Computed values

r²SCAN run on CoFeSc (001) in #74 finished: surface energy = 2.22 J/m²